{"formula": "SrPb4Se4S", "sg": "Immm", "xc": "MACE-MPA-0 (machine-learned potential)", "shear modulus (VRH average) [GPa]": 22.65, "Hill-averaged Young's modulus [GPa]": 58.12, "maximum phonon frequency at Γ (simulation cell) [cm^-1]": 209.1, "excess enthalpy over a mechanical mixture of Immm SrPb4Se5 and Immm SrPb4S5 [meV per atom]": -0.607, "Hill-averaged Poisson ratio": 0.283, "speed of sound (longitudinal, polycrystalline) [km s⁻¹]": 3.262}
{"formula": "TiCu2", "sg": "P6/mmm", "xc": "MACE-MPA-0 (machine-learned potential)", "shear modulus (VRH average) [GPa]": 50.00, "Hill-averaged Young's modulus [GPa]": 134.8, "stiffness matrix element C11 [GPa]": 254.9, "stiffness matrix element C12 [GPa]": 111.5, "stiffness matrix element C13 [GPa]": 93.08, "stiffness matrix element C33 [GPa]": 225.3}
{"formula": "CaRh3GaGe", "sg": "P-6m2", "xc": "PET-MAD-S 1.6 (machine-learned potential)", "shear modulus (VRH average) [GPa]": 74.64, "Hill-averaged Young's modulus [GPa]": 189.9, "stiffness matrix element C11 [GPa]": 214.1, "stiffness matrix element C12 [GPa]": 62.71, "stiffness matrix element C13 [GPa]": 112.0, "stiffness matrix element C33 [GPa]": 288.3}
{"formula": "TiW2Ir", "sg": "P42/mmc", "xc": "PET-OMat-S (machine-learned potential)", "shear modulus (VRH average) [GPa]": 116.4, "Hill-averaged Young's modulus [GPa]": 303.9, "stiffness matrix element C11 [GPa]": 482.9, "stiffness matrix element C12 [GPa]": 149.1, "stiffness matrix element C13 [GPa]": 158.8, "stiffness matrix element C33 [GPa]": 439.7}
{"formula": "L12 Ni3Pd", "xc": "MACE-MPA-0 (machine-learned potential)", "shear modulus (VRH average) [GPa]": 88.56, "Hill-averaged Young's modulus [GPa]": 230.5, "stiffness matrix element C11 [GPa]": 266.4, "stiffness matrix element C12 [GPa]": 157.0, "stiffness matrix element C44 [GPa]": 122.3, "Hill-averaged Poisson ratio": 0.301}
{"formula": "TiVAl2", "sg": "I4/mmm", "xc": "PET-MAD-S 1.6 (machine-learned potential)", "shear modulus (VRH average) [GPa]": 58.20, "Hill-averaged Young's modulus [GPa]": 150.5, "stiffness matrix element C11 [GPa]": 146.6, "stiffness matrix element C12 [GPa]": 125.9, "stiffness matrix element C13 [GPa]": 81.22, "stiffness matrix element C33 [GPa]": 224.9}
{"formula": "Cd3Zn2Se2Te3", "sg": "R3m", "xc": "Stillinger-Weber (force field)", "shear modulus (VRH average) [GPa]": 23.90, "Hill-averaged Young's modulus [GPa]": 61.93, "stiffness matrix element C11 [GPa]": 83.49, "stiffness matrix element C12 [GPa]": 34.06, "stiffness matrix element C13 [GPa]": 32.57, "stiffness matrix element C33 [GPa]": 89.85}
{"formula": "PbCdSnTe3", "sg": "P3m1", "xc": "PET-OMAD-S (machine-learned potential)", "shear modulus (VRH average) [GPa]": 18.37, "Hill-averaged Young's modulus [GPa]": 48.42, "stiffness matrix element C11 [GPa]": 66.49, "stiffness matrix element C12 [GPa]": 30.85, "stiffness matrix element C13 [GPa]": 35.75, "stiffness matrix element C33 [GPa]": 62.11}
{"formula": "LiYOS", "sg": "P4/nmm", "xc": "PET-MAD-S 1.6+D3(BJ) (machine-learned potential)", "shear modulus (VRH average) [GPa]": 41.96, "Hill-averaged Young's modulus [GPa]": 105.7, "stiffness matrix element C11 [GPa]": 179.1, "stiffness matrix element C12 [GPa]": 33.73, "stiffness matrix element C13 [GPa]": 30.84, "stiffness matrix element C33 [GPa]": 119.9}
{"formula": "Hg3Se2Te", "sg": "P3m1", "xc": "PBEsol", "shear modulus (VRH average) [GPa]": 13.87, "Hill-averaged Young's modulus [GPa]": 37.91, "stiffness matrix element C11 [GPa]": 70.89, "stiffness matrix element C12 [GPa]": 37.81, "stiffness matrix element C13 [GPa]": 33.39, "stiffness matrix element C33 [GPa]": 76.23}
{"formula": "TiCo7", "sg": "Fm-3m", "xc": "MACE-MPA-0 (machine-learned potential)", "shear modulus (VRH average) [GPa]": 78.81, "Hill-averaged Young's modulus [GPa]": 207.1, "stiffness matrix element C11 [GPa]": 237.1, "stiffness matrix element C12 [GPa]": 159.3, "stiffness matrix element C44 [GPa]": 126.0, "Hill-averaged Poisson ratio": 0.314}
{"formula": "Li2ZnGeTe4", "sg": "I-4", "xc": "PET-OMat-S (machine-learned potential)", "shear modulus (VRH average) [GPa]": 13.09, "Hill-averaged Young's modulus [GPa]": 33.60, "stiffness matrix element C11 [GPa]": 36.95, "stiffness matrix element C12 [GPa]": 18.37, "stiffness matrix element C13 [GPa]": 20.78, "stiffness matrix element C33 [GPa]": 39.05}
{"formula": "BaPbWO6", "sg": "P312", "xc": "PET-MAD-S 1.6 (machine-learned potential)", "shear modulus (VRH average) [GPa]": 28.34, "Hill-averaged Young's modulus [GPa]": 76.24, "stiffness matrix element C11 [GPa]": 176.4, "stiffness matrix element C12 [GPa]": 107.5, "stiffness matrix element C13 [GPa]": 48.33, "stiffness matrix element C33 [GPa]": 77.49}
{"formula": "thorium silicate", "sg": "I41/amd", "xc": "r2SCAN", "shear modulus (VRH average) [GPa]": 60.99, "Hill-averaged Young's modulus [GPa]": 164.3, "stiffness matrix element C11 [GPa]": 320.4, "stiffness matrix element C12 [GPa]": 49.02, "stiffness matrix element C13 [GPa]": 126.5, "stiffness matrix element C33 [GPa]": 402.2}
{"formula": "AuSnBi", "sg": "P3m1", "xc": "PET-OMat-S (machine-learned potential)", "shear modulus (VRH average) [GPa]": 7.27, "Hill-averaged Young's modulus [GPa]": 20.62, "stiffness matrix element C11 [GPa]": 55.74, "stiffness matrix element C12 [GPa]": 33.26, "stiffness matrix element C13 [GPa]": 39.20, "stiffness matrix element C33 [GPa]": 47.02}
{"formula": "ZrTiZn10", "sg": "C2/m", "xc": "PET-OMat-S (machine-learned potential)", "shear modulus (VRH average) [GPa]": 47.78, "Hill-averaged Young's modulus [GPa]": 121.3, "maximum phonon frequency at Γ (simulation cell) [cm^-1]": 241.9, "excess enthalpy over a mechanical mixture of Cmmm ZrZn5 and Cmmm TiZn5 [meV per atom]": 6.061, "Hill-averaged Poisson ratio": 0.270, "speed of sound (longitudinal, polycrystalline) [km s⁻¹]": 4.645}